Computed values

At the r2SCAN level, SrCaZnAsP in Cmc21 shows a hole effective mass along the a axis of 0.41 m0, an effective mass of holes in the c direction of 0.54 m0 and an effective hole mass parallel to b of 0.78 m0.
According to r²SCAN+rVV10, Na5AgAs2 in P63/mmc has a hole eff. mass (ab plane) of 1.6 m0 and an effective mass of holes in the c direction of 1.6 m0.
At the r²SCAN+rVV10 level, BaBe2Cl6 in C2/c shows a hole effective mass along [10−1] of 1.2 m0, an effective hole mass along a direction tilted 23° from the normal to the a–b plane of 7.0 m0 and an effective hole mass parallel to b of 43 m0.
At the r2SCAN level, Ca2ZrTiO6 in P21/c shows a hole effective mass perpendicular to the ab plane of 2.7 m0, a hole effective mass along the a axis of 3.9 m0 and an effective hole mass parallel to b of 5.0 m0.
According to r2SCAN, PbHfV2O8 in P-3m1 has a hole eff. mass (ab plane) of 2.6 m0 and an effective mass of holes in the c direction of 1.2 m0.
According to r²SCAN+rVV10, C22H24Cl2N2O4 in P-1 has a hole effective mass at 12 degrees from the crystallographic c direction of 41 m0.
According to r²SCAN+rVV10, C5H6N10O in P-1 has an effective mass of holes at an angle of 20° to [1−1−1] of 39 m0.
According to r²SCAN+U+rVV10, K3Mn2Br2Cl5 in I4/mmm has a hole eff. mass (ab plane) of 5.7 m0 and an effective mass of holes in the c direction of 2.5 m0.
At the r²SCAN+rVV10 level, C22H18CuLu2N2O18 in P-1 shows an effective mass of holes at an angle of 2° to [1−10] of 16 m0 and an effective mass of holes at an angle of 13° to [110] of 26 m0.
At the r²SCAN+rVV10 level, C26H30N4S4 in P-1 shows a hole effective mass at 2 degrees from the crystallographic c direction of 0.73 m0, a mh* (17° from b) of 7.1 m0 and a hole effective mass at 4 degrees from the direction perpendicular to the bc plane of 13 m0.
At the r²SCAN+rVV10 level, CsTl2AsCl6 in R-3 shows a hole eff. mass (ab plane) of 3.3 m0 and an effective mass of holes in the c direction of 3.8 m0.
According to r²SCAN+rVV10, Cd2PdCl8 in C2/m has an effective mass of holes at an angle of 26° to [101] of 3.5 m0, an effective hole mass parallel to b of 4.1 m0 and an effective mass of holes at an angle of 13° to [10−1] of 17 m0.